acetylacetone (enol) adsorbed on amorphous SiO2 with 2.1 OSiMe3 and 2.1 OH per nm², coverage 0.69 per nm², reacted: C6H11O2 (with CH3 from the surface, on Si) / ωB97M-V//r²SCAN+rVV10 (remark: not checked against measurements; one small patch, and a learned potential made the glass; the surface is metastable, as it has a lower form; other products may be lower) / E_ads for reactive adsorption from the gas phase (negative if exothermic): -1.31 eV
EtCOOH adsorbed on Si(100)-(2×1), with one H on each dimer atom, coverage 0.85 per nm², reacted: 1 of its O on 1 Si, 1 of its C on 1 Si, inserted into a surface bond, and in the surface 1 Si-Si bond opened / r²SCAN+rVV10 (remark: not checked against measurements; other products may be lower) / E_ads for reactive adsorption from the gas phase (negative if exothermic): -0.67 eV
CO2 on hydroxylated monoclinic HfO2(-111) with 2.3 terminal and 2.3 bridging OH per nm², coverage 0.76 per nm², reacted: CHO3 (with OH from the surface, on Hf) / RPBE-D3//r²SCAN+rVV10 (remark: not checked against measurements; other products may be lower) / E_ads for reactive adsorption from the gas phase (negative if exothermic): -0.63 eV